According to r2SCAN+D3(BJ), S1 Se1 Te2 Zr2 [Pm] has a DOS near EF (about ±0.2 eV) of 0.110 states/eV per atom.
At the HSE06 level, Ga1 Ru1 Sr2 [R3m] (at 3 GPa) (remark: without LO-TO splitting) shows a highest-frequency Γ mode without LO–TO splitting of 264 cm^-1.